Computed values

1. diamond-cubic Ge [Fd-3m, no. 227], Si<sub>Ge</sub>–P<sub>Ge</sub> center, at the measured lattice, charge +1, C3v symmetry, local vibrational mode: the 2nd highest of 3, 2-fold degenerate: DFT (r2SCAN) fractional contribution of the defect's silicon atom to the kinetic energy of the mode 0.73, fractional contribution of the defect's phosphorus atom to the kinetic energy of the mode 0.09, fraction of the mode's kinetic energy on a Ge atom 2.42 Å from the defect's Si atom (largest fraction among 3 such atoms) 0.05, 2nd highest kinetic energy distribution (KED) fraction among the 3 germanium atoms 2.42 Å from the defect's silicon 0.05, squared amplitude of the normalised mass-weighted eigenvector on a Ge atom 2.42 Å from the defect Si, 3rd largest of 3 such values 0.05
2. zinc-blende InP [F-43m], P on In's site next to P on In's site, charge +2, Cs symmetry, local vibrational mode: the 11th highest of 12 found about its light atoms, in a phonon gap: DFT (r2SCAN) (remark: the defect has a further local mode, which wasn't calculated; further local modes may be missing; may depend on the cell's size and k-points) kinetic-energy share of the mode on the defect's P lying closer to its nearest P neighbour 0.24, fractional contribution to the mode's kinetic energy from one P neighbor 2.28 Å from the defect P (top contributor of 2 such neighbors) 0.18, fraction of the mode's kinetic energy on a P atom 2.28 Å from the defect P (smaller fraction of 2 such atoms) 0.10, fractional contribution to the mode kinetic energy from one P neighbor 2.23 Å from the defect's P 0.06, fractional contribution to the mode kinetic energy from one P neighbor 2.25 Å from the defect's P 0.03, angle between the atomic displacement and a ⟨110⟩ axis, on the defect P with the shorter nearest-P distance 15 deg
3. monoclinic HfO<sub>2</sub>, S<sub>O</sub>–Ca<sub>Hf</sub> center, charge +4, at a 3-fold site of O, C1 symmetry, local vibrational mode: the 3rd highest of 3: DFT (r2SCAN) (remark: the structure may be metastable in r2SCAN; may lie within the host's longitudinal optical band) fractional contribution of the defect's sulfur atom to the kinetic energy of the mode 0.32, fraction of the mode's kinetic energy on an O atom 1.57 Å from the defect's S (larger fraction of 2 such atoms) 0.27, proportion of the vibrational mode's kinetic energy carried by an O neighbour 1.57 Å away from the S of the defect (lesser share of 2 such neighbours) 0.14, fraction of the mode's kinetic energy on one O atom 1.55 Å from the defect S atom 0.08
4. zinc-blende AlAs, O<sub>As</sub>–O<sub>As</sub> center, charge +2, C2v symmetry, local vibrational mode: the highest of 10 found about its light atoms, shared by the defect's O and O: DFT (r2SCAN) (remark: further local modes may be missing) fraction of the mode's kinetic energy on one of the two O atoms of the defect 0.39, mode kinetic energy fraction on the second of the defect's two O atoms 0.39, fraction of the mode's kinetic energy on one Al atom 1.90 Å from the defect O atom 0.09, proportion of the vibrational mode's kinetic energy carried by an Al neighbour 1.94 Å away from the O of the defect (greatest share of 4 such neighbours) 0.02, kinetic energy distribution (KED) fraction for the 2nd most contributing of 4 Al atoms located 1.94 Å from the defect O 0.02, kinetic energy distribution (KED) fraction for the 3rd most contributing of 4 Al atoms located 1.94 Å from the defect O 0.02
5. wurtzite GaN [P6<sub>3</sub>mc, no. 186], F<sub>i</sub>–P<sub>N</sub> center, charge +3, C1 symmetry, local vibrational mode: the 4th highest of 5, mainly a stretch of Ga-F, in a phonon gap: DFT (r2SCAN) (remark: the structure may be metastable in r2SCAN) fractional contribution of the defect's fluorine atom to the kinetic energy of the mode 0.61, fraction of the mode's kinetic energy on one N atom 1.71 Å from the defect P atom 0.12, fractional contribution of the defect's phosphorus atom to the kinetic energy of the mode 0.09, kinetic energy distribution (KED) fraction for one gallium atom 1.93 Å from the defect's fluorine 0.05, vibration angle of the defect's F atom with respect to the c-axis 75 deg
6. sphalerite-type CdTe, H<sub>i</sub>–In<sub>Cd</sub> center, charge 0, C3v symmetry, local vibrational mode: the 3rd highest of 3, mostly of atoms other than the defect's H, 2-fold degenerate: DFT (r2SCAN) (remark: may lie within the host's longitudinal optical band) fraction of the mode's kinetic energy on one In atom 1.78 Å from the defect H atom 0.45, normalized kinetic energy distribution (KED) weight of the Te atom contributing most to the mode out of 3 nearby 0.13, mode kinetic energy fraction on the 2nd-largest contributor of 3 nearby Te atoms 0.12, fraction of the mode's kinetic energy on a nearby Te atom (3rd largest contribution among 3 such atoms) 0.12
7. wurtzite ZnO [P6<sub>3</sub>mc, no. 186], Mg<sub>Zn</sub>–Al<sub>Zn</sub> center, charge +1, Cs symmetry, local vibrational mode: the 3rd highest of 9: DFT (r2SCAN) fractional contribution of the defect's aluminum atom to the kinetic energy of the mode 0.38, fraction of the mode's kinetic energy on an O atom 1.79 Å from the defect's Al (larger fraction of 2 such atoms) 0.37, proportion of the vibrational mode's kinetic energy carried by an O neighbour 1.79 Å away from the Al of the defect (lesser share of 2 such neighbours) 0.16, vibration angle of the defect's Al atom with respect to the c-axis 20 deg
8. cubic ZnTe, V<sub>Te</sub>–N<sub>Te</sub> center, charge +1, Cs symmetry, local vibrational mode: the 4th highest of 6 found about its light atoms, mostly of atoms other than the defect's N: DFT (r2SCAN) (remark: the structure may be metastable in r2SCAN; further local modes may be missing) kinetic energy distribution (KED) fraction for one zinc atom 1.93 Å from the defect's nitrogen 0.29, squared amplitude of the normalised mass-weighted eigenvector on a Zn atom 1.99 Å from the defect N, larger of 2 such values 0.23, squared amplitude of the normalised mass-weighted eigenvector on a Zn atom 1.99 Å from the defect N, smaller of 2 such values 0.23, kinetic energy distribution (KED) fraction for one zinc atom 2.01 Å from the defect's nitrogen 0.19
9. wurtzite AlN, N<sub>i</sub>–N<sub>i</sub> center, charge +1, C1 symmetry, local vibrational mode: the 2nd highest of 3, shared by the defect's N and N: DFT (r2SCAN) fraction of the mode's kinetic energy on one of the two N atoms of the defect 0.62, mode kinetic energy fraction on N at 1.41 Å from the defect's N 0.18, mode kinetic energy fraction on the second of the defect's two N atoms 0.16, fraction of the mode's kinetic energy on one Al atom 1.78 Å from the defect N atom 0.02, polar angle θ of the displacement relative to c (one N of the two in the defect) 50 deg
10. 3C-SiC [F-43m, no. 216], Si<sub>i</sub> center, 3C polytype, charge 0, C2v symmetry, local vibrational mode: the 2nd highest of 4, mostly of atoms other than the defect's Si: DFT (r2SCAN) (remark: may lie within the host's longitudinal optical band) fraction of the mode's kinetic energy on a nearby C atom 0.37, kinetic energy distribution (KED) fraction for one carbon atom 1.77 Å from the defect's silicon 0.36, fractional contribution to the mode kinetic energy from one Si neighbor 2.11 Å from the defect's Si 0.07, fractional contribution of the defect's silicon atom to the kinetic energy of the mode 0.07
11. monoclinic Ga<sub>2</sub>O<sub>3</sub>, Zn<sub>Ga</sub>–Si<sub>Ga</sub> center, charge +1, at a 4-fold site of Ga, C1 symmetry, local vibrational mode: the 2nd highest of 4, mainly a stretch of O-Si: DFT (r2SCAN) fraction of the mode's kinetic energy on one O atom 1.65 Å from the defect Si atom 0.41, fractional contribution of the defect's silicon atom to the kinetic energy of the mode 0.35, fraction of the mode's kinetic energy on one O atom 1.67 Å from the defect Si atom 0.08, fraction of the mode's kinetic energy on one O atom 1.66 Å from the defect Si atom 0.03
12. HfZrO<sub>4</sub> [Pc, no. 7], N<sub>O</sub>–Ga<sub>Hf</sub> center, polar orthorhombic phase, Hf and Zr in alternate (001) planes, charge +3, at a 3-fold site of O, C1 symmetry, local vibrational mode: the highest of 2 found about its light atoms: DFT (r2SCAN) (remark: further local modes may be missing) fractional contribution of the defect's nitrogen atom to the kinetic energy of the mode 0.56, fraction of the mode's kinetic energy on one O atom 1.31 Å from the defect N atom 0.36, fraction of the mode's kinetic energy on one O atom 1.36 Å from the defect N atom 0.07
13. 2H-MoS<sub>2</sub>, Re<sub>Mo</sub>–N<sub>S</sub> center, 2H polytype, at the measured lattice, charge 0, Cs symmetry, local vibrational mode: the 2nd highest of 4: DFT (r2SCAN) fractional contribution of the defect's nitrogen atom to the kinetic energy of the mode 0.92, squared amplitude of the normalised mass-weighted eigenvector on a Mo atom 2.03 Å from the defect N, larger of 2 such values 0.03, squared amplitude of the normalised mass-weighted eigenvector on a Mo atom 2.03 Å from the defect N, smaller of 2 such values 0.02, vibration angle of the defect's N atom with respect to the c-axis 74 deg
14. zinc-blende GaAs, H<sub>i</sub>–Mg<sub>Ga</sub> center, charge 0, Cs symmetry, local vibrational mode: the 2nd highest of 5: DFT (r2SCAN) (remark: the cell may be too small; less sure, as it changed much with one k-point) fractional contribution of the defect's hydrogen atom to the kinetic energy of the mode 0.90, fractional contribution of the defect's magnesium atom to the kinetic energy of the mode 0.06, fraction of the mode's kinetic energy on one As atom 1.51 Å from the defect H atom 0.03, vibration angle of the defect's H atom from a ⟨100⟩ direction 24 deg
15. zinc-blende SiGe, F<sub>i</sub>–Sn<sub>Ge</sub> center, an ordered alloy, charge +1, C1 but nearly Cs symmetry, local vibrational mode: the 3rd highest of 5 found about its light atoms, mostly of atoms other than the defect's F: DFT (r2SCAN) (remark: the defect has a further local mode, which wasn't calculated) kinetic energy distribution (KED) fraction for one silicon atom 1.68 Å from the defect's fluorine 0.47, fraction of the mode's kinetic energy on a nearby Ge atom 0.09, fractional contribution of the defect's fluorine atom to the kinetic energy of the mode 0.03, fraction of the mode's kinetic energy on a nearby Si atom 0.02
16. beta-Si3N4 [P63/m], Mg on Si's site next to Ti on Si's site, charge -1, C1 symmetry, local vibrational mode: the 3rd highest of 4, mostly of atoms other than the defect's Mg, in a phonon gap: DFT (r2SCAN) fraction of the mode's kinetic energy on one N atom 1.93 Å from the defect Mg atom 0.34, fraction of the mode's kinetic energy on a nearby N atom 0.23, fraction of the mode's kinetic energy on a nearby Ti atom 0.10, fractional contribution of the defect's magnesium atom to the kinetic energy of the mode 0.03, fraction of the mode's kinetic energy on a nearby Si atom 0.03